DFT results

DFT (LDA) run on BaSr2SnO in P4/mmm finished: G_Hill = 35.43 GPa, VRH Young's modulus = 86.26 GPa, highest Gamma-point phonon wavenumber of the calculated cell = 262.2 cm^-1, mixing enthalpy with respect to Pm-3m Ba3SnO and Pm-3m Sr3SnO = 25.43 meV per atom, Voigt-Reuss-Hill Poisson ratio ν_VRH = 0.217, longitudinal acoustic velocity (polycrystalline average) = 4.231 km s⁻¹
SevenNet-0 (machine-learned potential) run on langasite-type Ca3Al3Si2TaO14 finished: G_Hill = 41.12 GPa, VRH Young's modulus = 108.5 GPa, elastic constant C11 = 144.8 GPa, elastic constant C12 = 67.35 GPa, elastic constant C13 = 70.58 GPa, elastic constant C33 = 207.7 GPa